Task: estimate the r²SCAN result for cubic Rb2UHfO6 (Fm-3m).
Answer: mean Bader basin volume (Rb) 20.7 Å³, mean Bader basin volume (U) 14.1 Å³, mean Bader basin volume (Hf) 10.2 Å³ and mean Bader basin volume (O) 13.9 Å³

Task: estimate the r²SCAN result for orthorhombic Fe6CoIr (Cmmm).
Answer: mean Bader basin volume (Fe) 11.1 Å³, mean Bader basin volume (Co) 11.9 Å³ and mean Bader basin volume (Ir) 18.5 Å³